DFT results

We ran PBE+U on Ba3PbTi4O12 (I4mm) (remark: doubtful: it includes the strain energy of another functional's geometry) and found that its energy of mixing from PbTiO3 and BaTiO3 in the P4mm structure is 4.356 meV/atom.